DFT results

GGA-PBE predicts that a neutral As vacancy (site 3 of 4) in In4GaAs4Sb (Cm) (30-atom cell) (remark: doubtful) has a net μ$_{spin}$ per cell of 0.000 Bohr magnetons and a highest spin magnetic moment among all atomic sites of 0.000 Bohr magnetons. PET-OMat-S (machine-learned potential) predicts that the neutral boron interstitial (B$_{i}$) in NbAl$_{12}$ (Im-3) (26-atom cell, Al-rich) has a formation enthalpy of 0.60 eV.